loss of one I atom from adsorbed CH$_{3}$I to the Ru(0001) surface, leaving CH$_{3}$* and I*
functional: r²SCAN+rVV10//rev-vdW-DF2
remark: the same calculation in rev-vdW-DF2 missed its lab check
activation energy from the adsorbed reactant: 0.33 eV
transition-state energy relative to the gas-phase reactant: -1.16 eV

reaction cyclo[C(CCH)CCHCHCHCH]* → cyclo[C(C)CCHCHCHCH]* + CH* on Mo(110) precovered with 10.7 O per nm², 1.12 nm² cell
functional: optB88-vdW//rev-vdW-DF2
remark: the same calculation in rev-vdW-DF2 missed its lab check on clean surfaces' barriers; the layer rearranges into a higher form than its reference, and a lower one may exist; the layer has a lower arrangement that the search missed; the barrier may be too high, as the path starts above the reactants' lowest state
activation energy from the adsorbed reactant: 1.41 eV

loss of one F atom from adsorbed CH$_{3}$F to the Rh(111) surface, leaving CH$_{3}$* and F*
functional: rev-vdW-DF2
remark: this method missed its lab check; only an estimate, as no saddle converged
activation energy from the adsorbed reactant: 0.99 eV
transition-state energy relative to the gas-phase reactant: 0.75 eV

Cl–H bond cleavage in adsorbed HCl on Ir(111), leaving Cl* and H*
functional: optB88-vdW//rev-vdW-DF2
remark: the same calculation in rev-vdW-DF2 missed its lab check
activation energy from the adsorbed reactant: 0.03 eV
transition-state energy relative to the gas-phase reactant: -0.24 eV